First-principles data

PdGa2 [Fm-3m]
functional: PBEsol
cell volume per atom: 17.1 Å³ per atom

WMoTaC3 [P-6]
functional: HSE06
cell volume per atom: 10.6 Å³ per atom

Al5Ga [Cmmm]
functional: r2SCAN+D3(BJ)
cell volume per atom: 15.7 Å³ per atom

YTaN2O [Ima2]
functional: PBEsol
cell volume per atom: 12.2 Å³ per atom

SrP4 [P21/c]
functional: PET-OMAD-S (machine-learned potential)
cell volume per atom: 24.5 Å³ per atom

AuGaSe2 [I-42d]
functional: HSE06
cell volume per atom: 24.6 Å³ per atom

Mg2Zn2SSe3 [P3m1], -2% uniaxial strain parallel to [11-20]
functional: SevenNet-0 (machine-learned potential)
cell volume per atom: 24.2 Å³ per atom

MgHgSe2 [I-42d]
functional: SCAN
cell volume per atom: 27.5 Å³ per atom